formula & case & method & remark & result \\
\hline
MoCp(CO)2(NO) adsorbed on Mo(321) precovered with 10.8 H per nm² & 1.67 nm² cell & r2SCAN+rVV10//rev-vdW-DF2 & the same calculation in rev-vdW-DF2 missed its lab check on clean surfaces; an adsorbed state may be short-lived & adsorption energy (negative if bound) -5.30 eV \\
AlCl3* on Al/Ir-terminated IrAl(110) with Ir* preadsorbed at 15.6 nm⁻² & 1.02 nm² cell & optB88-vdW//rev-vdW-DF2 & the same calculation in rev-vdW-DF2 missed its lab check on clean surfaces; an adsorbed state may be short-lived & adsorption energy (negative if bound) -2.23 eV; change in adsorption energy from the clean surface (positive if weaker) -0.15 eV \\
hydroxylated MgO(111) carrying 13.1 bridging OH per square nanometre, with adsorbed PH3 & coverage 1.09 per nm², intact & RPBE-D3//r2SCAN+rVV10 & not checked against measurements & adsorption energy (negative if bound) -0.24 eV \\
IrCp(CO)2 adsorbed on Ir(211) precovered with 7.7 O per nm² & 1.82 nm² cell & optB88-vdW//rev-vdW-DF2 & the same calculation in rev-vdW-DF2 missed its lab check on clean surfaces; an adsorbed state may be short-lived & adsorption energy (negative if bound) -2.05 eV \\
SiH2Cl2 on fluorinated m-ZrO2(001) (7.5 bridging F/nm²) & coverage 0.93 per nm², intact & RPBE-D3//r2SCAN+rVV10 & not checked against measurements; at best metastable, as a reacted form is lower in r2SCAN+rVV10 & adsorption energy (negative if bound) -0.48 eV \\
B2H6 on a fluorinated rutile SnO2(110) slab with 4.7 terminal and 4.7 bridging F per square nanometre & coverage 0.78 per nm², intact & RPBE-D3//r2SCAN+rVV10 & not checked against measurements; depends on the slab's thickness; at best metastable, as a reacted form is lower in r2SCAN+rVV10 & adsorption energy (negative if bound) -0.24 eV \\
HCOOH adsorbed on Ru(10-15) precovered with 2.4 Me-amd per nm² & 1.69 nm² cell, Me-amd: N,N'-dimethylacetamidinate & optB88-vdW//rev-vdW-DF2 & the same calculation in rev-vdW-DF2 missed its lab check on clean surfaces & adsorption energy (negative if bound) -0.84 eV \\
SiF4 adsorbed on amorphous HfO2 with 6.7 F per nm² & coverage 0.84 per nm², intact & RPBE-D3//r2SCAN+rVV10 & not checked against measurements; one small patch, and a learned potential made the glass; the surface is metastable, as it has a lower form; a bond of the surface opens & adsorption energy (negative if bound) -0.21 eV \\
H2O on the mixed aluminum/ruthenium-terminated RuAl (110) surface & - & optB88-vdW//rev-vdW-DF2 & the same calculation in rev-vdW-DF2 missed its lab check & adsorption energy (negative if bound) -0.53 eV \\
Hf(NMe2)4 adsorbed on 4H-SiC(000-1), with one H on each top C atom & coverage 1.02 per nm², intact & r2SCAN+rVV10 & not checked against measurements & adsorption energy (negative if bound) -0.72 eV \\
Al(CH3)2Cl* on Al-terminated D0₂₃ (tI16) ZrAl3(110) & - & r2SCAN+rVV10//rev-vdW-DF2 & the same calculation in rev-vdW-DF2 missed its lab check; some starts fell apart, so it may be short-lived & adsorption energy (negative if bound) -1.62 eV; formation energy (against Al(s), CH4(g), HCl(g) and H2(g)) -1.39 eV \\
I* on Si-terminated NbSi2(10-12) with F preadsorbed at a coverage of 16.3 nm⁻² & 1.53 nm² cell & RPBE//rev-vdW-DF2 & the same calculation in rev-vdW-DF2 missed its lab check on clean surfaces; the surface itself rearranges; the layer rearranges into a higher form than its reference, and a lower one may exist; the layer has a lower arrangement that the search missed; may include a further rebuilding of the surface & adsorption energy (negative if bound) -0.70 eV; change in adsorption energy from the clean surface (positive if weaker) 1.55 eV \\
MeOH adsorbed on AlN(10-10), with one F on each top Al and one H on each top N & coverage 1.08 per nm², intact & rev-vdW-DF2//r2SCAN+rVV10 & not checked against measurements & adsorption energy (negative if bound) -0.70 eV \\
NiCp(NO) adsorbed on Ni/Si-terminated NiSi(111) precovered with 1.9 (Cp) per nm² & 1.54 nm² cell & optB88-vdW//rev-vdW-DF2 & the same calculation in rev-vdW-DF2 missed its lab check on clean surfaces & adsorption energy (negative if bound) -2.79 eV \\
EtOH adsorbed on diamond(111), with one H on each top C atom & coverage 1.14 per nm², intact & RPBE-D3//r2SCAN+rVV10 & not checked against measurements & adsorption energy (negative if bound) -0.23 eV \\
Mo((CH3)3CN)2(N(CH3)2)2 adsorbed on Si-terminated tetragonal MoSi2(112) precovered with 2.4 N(CH3)2 per nm² & 1.65 nm² cell & RPBE//rev-vdW-DF2 & the same calculation in rev-vdW-DF2 missed its lab check on clean surfaces & adsorption energy (negative if bound) 1.95 eV \\
PH3 adsorbate on the clean (111) surface of silver & coverage 0.87 per nm², intact & r2SCAN+rVV10 & this method missed its lab check & adsorption energy (negative if bound) -0.61 eV \\
Co(CH2CHCH2)(CO)3 adsorbed on Si-terminated CoSi2(111) precovered with 8.1 H per nm² & 1.49 nm² cell & RPBE//rev-vdW-DF2 & the same calculation in rev-vdW-DF2 missed its lab check on clean surfaces; the layer has a lower arrangement that the search missed & adsorption energy (negative if bound) 0.35 eV \\
clean beta-phase Si3N4(10-10) substrate after NH2 adsorption & coverage 0.76 per nm², intact & HSE06-D3//r2SCAN+rVV10 & not checked against measurements; a bond of the surface opens & adsorption energy (negative if bound) -4.44 eV \\
RuCp2 adsorbed on GaAs(100)-(2×2), ending in As-S pairs & coverage 0.78 per nm², intact & HSE06-D3//r2SCAN+rVV10 & not checked against measurements & adsorption energy (negative if bound) -0.83 eV \\
RuCp2 adsorbed on fluorinated anatase TiO2(001), with 4.7 terminal F per nm² & coverage 0.78 per nm², intact & RPBE-D3//r2SCAN+rVV10 & not checked against measurements; the real surface's reconstruction is left out & adsorption energy (negative if bound) -0.55 eV \\
NO on OH/H-terminated Ge(100)-(2×1), one of each per dimer, with the OH groups all on one side of the dimer row & coverage 0.78 per nm², intact & ωB97M-V//r2SCAN+rVV10 & not checked against measurements; at best metastable, as a reacted form is lower in r2SCAN+rVV10 & adsorption energy (negative if bound) -0.22 eV \\
ZnEt2 adsorbed on bare zinc-blende ZnS(110) & coverage 0.82 per nm², intact & HSE06-D3//r2SCAN+rVV10 & the same calculation in r2SCAN+rVV10 missed its lab check & adsorption energy (negative if bound) -1.14 eV \\
TiCpCl3 adsorbed on Al-terminated γ-TiAl(110) precovered with 5.8 C2H5 per nm² & 1.37 nm² cell & RPBE//rev-vdW-DF2 & the same calculation in rev-vdW-DF2 missed its lab check on clean surfaces; the surface itself rearranges; may include a further rebuilding of the surface & adsorption energy (negative if bound) 0.30 eV \\
aniline adsorbed on fluorinated bixbyite Y2O3(111), with 9.3 F per nm² & coverage 0.52 per nm², intact & rev-vdW-DF2//r2SCAN+rVV10 & not checked against measurements; one of several forms of this termination & adsorption energy (negative if bound) -0.96 eV \\
Rh(hfac)(CO)2 adsorbed on Rh(111) precovered with 5.7 CO per nm² & 1.57 nm² cell, hfac: hexafluoroacetylacetonate & optB88-vdW//rev-vdW-DF2 & the same calculation in rev-vdW-DF2 missed its lab check on clean surfaces & adsorption energy (negative if bound) -2.69 eV; change in adsorption energy from the clean surface (positive if weaker) 0.72 eV \\
adsorption of HBr on InP(100)-(2×2) with P–P dimers, each bonded to one H & coverage 0.72 per nm², intact & ωB97M-V//r2SCAN+rVV10 & not checked against measurements; at best metastable, as a reacted form is lower in r2SCAN+rVV10 & adsorption energy (negative if bound) -0.33 eV \\
Al(iPr-amd)Cl2 adsorbed on Al/Cu-terminated η2-CuAl(001) (axes b < c < a) & iPr-amd: N,N'-diisopropylacetamidinate & r2SCAN+rVV10//rev-vdW-DF2 & the same calculation in rev-vdW-DF2 missed its lab check & adsorption energy (negative if bound) -1.83 eV; formation energy (against Al(s), CH4(g), NH3(g), HCl(g) and H2(g)) 1.94 eV \\
SiHCl3 on pristine hexagonal wurtzite ZnO(10-10) & coverage 0.75 per nm², intact & rev-vdW-DF2//r2SCAN+rVV10 & not checked against measurements; at best metastable, as a reacted form is lower in r2SCAN+rVV10 & adsorption energy (negative if bound) -1.69 eV \\
MoO2Cl2 adsorbed on the N(CH3)2-precovered Si-terminated Mo3Si(110) surface (3.7 N(CH3)2/nm²) & 1.35 nm² cell & RPBE//rev-vdW-DF2 & the same calculation in rev-vdW-DF2 missed its lab check on clean surfaces; the layer rearranges into a higher form than its reference, and a lower one may exist; the search may have missed a lower arrangement of the layer & adsorption energy (negative if bound) 0.53 eV \\
GaMe3 adsorbed on bare amorphous Al2O3 & coverage 0.90 per nm², intact & rev-vdW-DF2//r2SCAN+rVV10 & not checked against measurements; partly dissociated, with a bond stretched by over 18%; one small patch, and a learned potential made the glass; at best metastable, as a reacted form is lower in r2SCAN+rVV10 & adsorption energy (negative if bound) -1.68 eV \\
Ta(NtBu)(NEt2)3 adsorbed on Si(100)-(2×1), with one NH2 and one H on each dimer, and every NH2 on the same side of the row & coverage 0.42 per nm², intact & ωB97M-V//r2SCAN+rVV10 & not checked against measurements & adsorption energy (negative if bound) -0.98 eV \\